Simulation summary

compound, space group, case, theory, remark, result
In7AlP8, F-43m, -, r2SCAN with spin–orbit coupling, -, intrinsic S at 900 K -419 μV K⁻¹
SiNF, No. 31, -, r2SCAN and r2SCAN+rVV10, -, low-frequency dielectric constant 5.3
ZnBeS2, No. 8, -, DFT-r2SCAN, -, highest linear electro-optical (Pockels) coefficient 1.01 pm/V; maximum electro-optic figure of merit n³r 12.3 pm/V; max. EO figure of merit n³r/εr (εr parallel to the field) 1.54 pm/V
4H-Ge, -, -, r2SCAN with spin–orbit coupling, "The undoped crystal's own electrons and holes change the coefficient by 10 μV/K or more up to 10¹⁸ per cm³ at 300 K, up to 10¹⁹ at 600 K and up to 10²⁰ at 900 K, and the second set's often at heavier doping and lower temperature too. Those values, of which some even have their sign reversed, hang on the gap, and on giving electrons and holes the same relaxation time. r2SCAN usually makes a gap too narrow. HSE06 gives these bands a gap of 0.53 eV", intrinsic S at 300 K -190 μV K⁻¹; intrinsic S at 600 K -180 μV K⁻¹; intrinsic S at 900 K -181 μV K⁻¹
Y3CuO6, P-1, -, DFT-r2SCAN, -, vibrational Helmholtz free energy at 50 K 62 meV atom⁻¹; vibrational Helmholtz free energy at 100 K 61 meV atom⁻¹; vibrational Helmholtz free energy at 200 K 52 meV atom⁻¹; vibrational Helmholtz free energy at 298 K 35 meV atom⁻¹; vibrational Helmholtz free energy at 600 K -52 meV atom⁻¹; vibrational Helmholtz free energy at 1000 K -225 meV atom⁻¹
NbS2F2, No. 2, -, r2SCAN+rVV10, -, average self-force constant of Nb 450 N/m; average self-force constant of S 209 N/m; average self-force constant of F 130 N/m
CsSmS2, P63/mmc, holes, r2SCAN with spin–orbit coupling, -, Seebeck coefficient at 900 K and a carrier concentration of 1e+18 cm⁻³ 766 μV K⁻¹; Seebeck coefficient at 900 K and a carrier concentration of 1e+19 cm⁻³ 568 μV K⁻¹; Seebeck coefficient at 900 K and a carrier concentration of 1e+20 cm⁻³ 372 μV K⁻¹; Seebeck coefficient at 900 K and a carrier concentration of 1e+21 cm⁻³ 196 μV K⁻¹
Ba2AuAs, No. 225, -, r2SCAN+rVV10, -, calculated minimum vertical gap between the valence and conduction bands 1.08 eV; calculated band gap including spin-orbit coupling 0.74 eV
Al2CrS4, No. 2, -, DFT-r2SCAN, -, average self-force constant of Al 141 N/m; average self-force constant of Cr 104 N/m; average self-force constant of S 146 N/m
SrWN3, No. 12, -, DFT-r2SCAN, -, "rms vibrational amplitude of Sr in the a direction at 298 K 0.093 angstrom; Sr rms displacement from equilibrium along b, ⟨u_b²⟩^(1/2), at 298 K 0.074 angstrom; square root of the c-axis mean-square displacement (MSD) of Sr at 298 K 0.083 angstrom; rms vibrational amplitude of W in the a direction at 298 K 0.066 angstrom; W rms displacement from equilibrium along b, ⟨u_b²⟩^(1/2), at 298 K 0.059 angstrom; square root of the c-axis mean-square displacement (MSD) of W at 298 K 0.062 angstrom"
Ag3NbSe2S2, No. 35, CB electrons, r2SCAN with spin–orbit coupling, -, Seebeck coefficient at 900 K and a carrier concentration of 1e+18 cm⁻³ -747 μV K⁻¹; Seebeck coefficient at 900 K and a carrier concentration of 1e+19 cm⁻³ -549 μV K⁻¹; Seebeck coefficient at 900 K and a carrier concentration of 1e+20 cm⁻³ -351 μV K⁻¹; Seebeck coefficient at 900 K and a carrier concentration of 1e+21 cm⁻³ -156 μV K⁻¹
In3PS3, No. 31, -, r2SCAN and r2SCAN+rVV10, -, electronic dielectric constant 6.32; ε_ion 5.04; index of refraction 2.51; birefringence 0.042; optical reflectivity at photon energies below Eg 0.185; electronic polarizability 28.0 Å³ per formula unit